First-principles data

Formula, Symmetry, Case, Theory, Remark, Result
"antipolar orthorhombic (Pbca) ZrO2 with La on 3.12% of the cation sites, Gd on 3.12% of the cation sites and compensating vacancies on 1.56% of the O sites", -, "stress-free, one quasi-random Zr30LaGdO63 cell", LDA, not checked against measurements, total energy difference with respect to the polar Pca2_1 polymorph -11.1 meV per formula unit
reaction Rh(CH2CHCHCH2)(Cp)* → Rh(cyclo[CCHCHCHCH])(CH2CHCHCH2)* + H* on Rh(111), -, -, RPBE//rev-vdW-DF2, this method puts whole depositions too far uphill, reaction energy for separately adsorbed reactants and products -0.59 eV
boron-doped wurtzite Al0.75Sc0.25N (4.17% of cation sites), -, "0 GPa, Al34Sc12B2N48 quasirandom supercell, single configuration", r²SCAN+rVV10, -, effective coordination number around Al 4.0; mean interatomic distance from Al to its bonded neighbors 1.899 angstrom; effective coordination number around Sc 4.0; mean interatomic distance from Sc to its bonded neighbors 2.069 angstrom; effective coordination number around B 3.8; mean interatomic distance from B to its bonded neighbors 1.672 angstrom
amorphous InGaZnO4, -, "Ga atom (neighbours O at 1.85, 1.85, 1.87 and 1.87 Å; nearest metal Ga at 3.03 Å; 3.84 Å from the defect) at interstitial H (charge +1; as a hydroxyl; nearest metals Zn at 2.2 Å, Zn at 2.4 Å, In at 2.5 Å, Ga at 2.7 Å and Ga at 2.8 Å)", LAK ΔSCF on r²SCAN geometries, "not checked against measurements; a learned potential made the glass; without the cell's charged background, about 0.2 eV higher per unit of positive charge", Ga 2p core-level binding energy shift relative to the Ga average in the defect-free film 0.31 eV
peroxy linkage formed by self-trapped holes (charge state +2) in an amorphous oxide of In and Ga in the atomic ratio 1:2, -, "located within a few Å of an O atom contributing to the VBM, whose bonds to In were originally 2.02, 2.08 and 2.12 Å long", DD-PBE0, "a learned potential made the glass; not checked against measurements, and a related check on crystals missed; a single hole may be bound too weakly; one site in one model", effective correlation energy U -1.02 eV
the gas-phase dissociation GeBr → Ge + Br, -, -, PBE0-D3(BJ)//ωB97X-D3(BJ), not checked against measurements; an atom's spin-orbit lowering may be too small, D_0 3.57 eV
"solid Co(C7H10N2)2(C8H5F3NO)2 (C7H10N2 has SMILES CN(C)c1ccncc1, C8H5F3NO has SMILES [O-]C(=Cc1ccccn1)C(F)(F)F)", -, "molecular crystal, space group P-1, Z = 1 in the primitive cell", r²SCAN-D4//rev-vdW-DF2, the same calculation in rev-vdW-DF2 missed its lab check on differences between like compounds; a free molecule has an imaginary mode, magnitude of the static lattice energy (vibrations neglected) 218.4 kJ mol⁻¹; molar enthalpy of sublimation at T = 298 K 213.4 kJ mol⁻¹; D4 dispersion correction to the static sublimation energy 127.2 kJ mol⁻¹
gas-phase dissociative ionization e⁻ + MoCl3(NCMe)2 → MoCl2(NCMe)2⁺ + Cl + 2 e⁻, -, NCMe: acetonitrile, r²SCAN-D4//ωB97X-D3(BJ), not checked against measurements, minimum energy thermochemically required for the reaction at 0 K 9.59 eV
gas-phase reaction NbF3 → NbF2 + F, -, -, r²SCAN-D4//PBE0-D3(BJ), not checked against measurements; a ground state's spin is unsure, "bond dissociation enthalpy, ΔH_298 556.9 kJ mol⁻¹"
"H-capped silicon (100)-(2×1) surface, one H on each atom of the dimers", -, "(1,3-cyclohexadiene)(p-cymene)ruthenium adsorbed, in-plane cell area 1.18 nm²", rev-vdW-DF2//r²SCAN+rVV10, not checked against measurements; crowded by its periodic images, "adsorption energy for molecular (undissociated) adsorption, negative if favorable -0.74 eV"
dissociation of adsorbed CHCHCHC into CCHCHC* and H* on Al-terminated θ-CuAl2(001), -, -, r²SCAN+rVV10//rev-vdW-DF2, not checked against measurements, reaction energy for separately adsorbed reactants and products 0.81 eV
alpha-quartz silicon(IV) oxide, No. 154, "complex formed by fluorine on the oxygen site and a silicon monovacancy (FO–VSi), charge 0, C1 symmetry, local vibrational mode: the 2nd highest of 2, mainly a stretch of Si-F, in a phonon gap", r2SCAN, "its lab check passed, but had no case like this", harmonic frequency 960 1/cm; harmonic frequency with one ²⁸Si atom 1.57 Å from the defect's F replaced by ³⁰Si 947 1/cm